HSE06 run on ordered Hf₀.₅Zr₀.₅O₂ [Pc, No. 7], C_O-Al_Zr complex, polar orthorhombic phase, Hf and Zr in alternate (001) planes, charge 0, spin 1/2, on the O site with 1 Hf and 2 Zr at a mean 2.11 Å, about C1 symmetry, nucleus: Hf with 7 O at 2.03 to 2.84 Å and 1 C at 2.31 Å, 2.31 Å from the atom with the most spin (remark: the isotropic part lacks core polarization) finished: principal ¹⁷⁷Hf hyperfine value (smallest in size) = -26.0 MHz, principal ¹⁷⁷Hf hyperfine value (middle in size) = -27.1 MHz, principal ¹⁷⁷Hf hyperfine value (largest in size) = -27.9 MHz
LAK ΔSCF on r2SCAN geometries run on non-crystalline In-Ga oxide of metal composition In:Ga = 1:2, O atom (neighbours In at 2.05 Å (which has 6 O), In at 2.19 Å (5 O), In at 2.21 Å (6 O); 3.93 Å from the defect) at an O vacancy holding one H (charge -1; as H on metal; the missing O was bonded to 1 In and 2 Ga; nearest metals Ga at 1.7 Å, Ga at 1.9 Å, In at 2.2 Å, In at 3.2 Å and Ga at 3.5 Å) (remark: not checked against measurements; a learned potential made the glass; the structure isn't a minimum in HSE06; metals trap two of the electrons, and in HSE06 such forms are almost never as stable as charge +1; without the cell's charged background, about 0.2 eV higher per unit of positive charge) finished: core-level O 1s binding-energy shift (relative to its element's mean in the defect-free film) = -1.12 eV